DFT results

According to rev-vdW-DF2, LuZnPTe (R-3m) has an enthalpy of formation of -0.81 eV/atom. At the EAM (force field) level, Ni2Pt7 (Fmmm) shows a K0 of 262 GPa. According to RPA@r2SCAN, hexagonal close-packed lithium metal (remark: doubtful: it includes the strain energy of another functional's geometry) has a structural energy difference ΔE relative to the bcc phase of -8.39 meV atom⁻¹. At the r2SCAN+rVV10 level, NiNb2O6 (P42/mnm) shows a total magnetic moment per atom of 0.22 μ_B/atom. According to HSE06, CaV2O6 (calcium metavanadate) (P-31m) has a calculated energy band gap of 3.07 eV. At the RPA@r2SCAN level, Ca2Ir3Sn (R-3m) shows an enthalpy of formation of -0.45 eV/atom. According to MACE-MPA-0 (machine-learned potential), FePt3Ni12 (P4/mmm) has a Voigt–Reuss–Hill shear modulus of 93.71 GPa, an isotropic Young's modulus in the Voigt–Reuss–Hill (VRH) scheme of 245.2 GPa, an elastic tensor component C11 of 293.6 GPa, an elastic tensor component C12 of 172.6 GPa, an elastic tensor component C13 of 173.9 GPa and an elastic tensor component C33 of 288.9 GPa. At the GW (G0W0@r2SCAN) level, Cd2HgZn2Te5 (I-4m2) (on the lattice of Mg2HgZn2Te5) shows a calculated direct gap Eg,dir of 1.598 eV. According to MACE-MPA-0 (machine-learned potential), Ga4Si3GeO14 (R-3m) has an average volume per atom of 9.3 Å³ per atom. According to HSE06, Ag6GeSO8 (I4_1/amd) (-0.5% biaxial strain in the (001) plane) has a calculated direct gap Eg,dir of 0.805 eV. According to r2SCAN, VPt2Al4 (R-3m) (+3% uniaxial strain along [1-100], other dimensions held) (remark: not the ground state) has a density of states N(E) averaged over approximately EF ± 0.4 eV of 0.394 states/eV per atom, a highest spin moment of any atom of 2.346 μB, a total energy per atom referenced to zero strain of 11.91 meV atom⁻¹ and a σ (uniaxial, tension positive) of 7.938 GPa. According to HSE06, HfZr4Hg (P4/mmm) has a calculated energy band gap of 0.00 eV.